{"formula": "CaCo3(P2O7)2", "sg": "P21/c", "case": "(10-1) surface, ending in half a plane of O over Co, O (out of PO), O, P (out of PO), half a plane of O and O, from the bulk band edges", "xc": "r2SCAN+U", "ionisation energy [eV]": 7.1}
{"formula": "RhSiTe", "sg": "P2_1/c", "case": "(100) slab, Te-terminated, with Rh beneath, from the bulk band edges", "xc": "DFT (r2SCAN)", "ionisation energy [eV]": 5.2}
{"formula": "Sr2Ni(PO4)2", "sg": "P2_1/c", "case": "(100) slab, O-terminated, with Sr beneath, from the bulk band edges", "xc": "r2SCAN+U", "ionisation energy [eV]": 5.7}
{"formula": "NiMoO4", "sg": "Cmcm", "case": "(010) slab, terminated by 2 O, with Mo beneath, from the bulk band edges", "xc": "r2SCAN+U", "ionisation energy [eV]": 9.2}
{"formula": "AgMoO2(PO4)", "sg": "P21/c", "case": "(010) surface, ending in Ag over O and AgO, from the bulk band edges", "xc": "DFT (r2SCAN)", "ionisation energy [eV]": 7.2}
{"formula": "Ge3F8", "sg": "P2_1/c", "case": "(10-2) slab, GeF-terminated, with F beneath, from the bulk band edges", "xc": "r2SCAN+rVV10", "ionisation energy [eV]": 7.7}
{"formula": "Cs3CoCl5", "sg": "I4/mcm", "case": "(110) surface, ending in Cs2Cl2 over Cs, from the bulk band edges", "xc": "r2SCAN+U+rVV10", "ionisation energy [eV]": 6.3}
{"formula": "cubic K2SnBr6", "sg": "Fm-3m", "case": "(311) surface, ending in Br (out of KBr3) over KBr2 (out of KBr3) and Sn, from the bulk band edges", "xc": "hybrid DFT (HSE06)", "ionisation energy [eV]": 7.3}
{"formula": "Ba2CaC6O6N6", "sg": "R-3", "case": "(01-12) slab, terminated by O (out of BaO), with Ba (out of BaO) and C beneath, from the bulk band edges", "xc": "hybrid DFT (HSE06)", "ionisation energy [eV]": 7.2}
{"formula": "C7H3AgN2O6", "sg": "P2_1/c", "case": "(001) slab, O-terminated, with Ag beneath, from the bulk band edges", "xc": "hybrid DFT (HSE06)", "ionisation energy [eV]": 7.0}
{"formula": "Ag2HgSiS4", "sg": "Pmn2_1", "case": "(110) slab, Hg-terminated, with S beneath, from the bulk band edges", "xc": "hybrid DFT (HSE06)", "ionisation energy [eV]": 6.0}
{"formula": "monoclinic ZrMo2O8", "sg": "C2/c", "case": "(110) slab, O-terminated, with a half-occupied layer of Mo, O, O, 2 O and MoO beneath, from the bulk band edges", "xc": "DFT (r2SCAN)", "ionisation energy [eV]": 9.9}